Computed values

compound, space group, case, theory, mean distance to the nearest neighbour [Å], shortest distance from W to its first shell of neighbours [Å], longest distance from W to its first shell of neighbours [Å]
hexagonal Nb1 S4 W1, P6̄m2, "+1% (0001) biaxial strain, out-of-plane dimension fixed", PBE+D3(BJ), 2.443, 2.429, 2.429